{"formula": "SnInAg5", "sg": "No. 123", "case": "neutral indium vacancy (V_In), 28-atom simulation cell, with respect to the elemental phases", "xc": "HSE06", "remark": "doubtful: it includes the strain energy of another functional's geometry", "defect formation energy [eV]": 1.1}
{"formula": "CrW5N6", "sg": "No. 156", "case": "neutral tungsten on the chromium site (W_Cr), 48-atom simulation cell, with respect to the elemental phases", "xc": "SOGGA11", "remark": "doubtful: it includes the strain energy of another functional's geometry", "defect formation energy [eV]": 0.9}